DFT results

formula & space group & theory & remark & directionally averaged hole effective mass (harmonic mean) [m_0] \\
\hline
Cs1 Rb1 S4 Sr1 Th1 & #10 & DFT-r2SCAN & doubtful & 0.914 \\
BeO2 & Pa-3 & DFT-r2SCAN & doubtful & 1.089 \\
TlKF2 & R-3m & DFT (LDA) & doubtful & 3.555 \\
K1 Lu2 Nb1 O6 & #146 & DFT-PBEsol & doubtful & 2.418 \\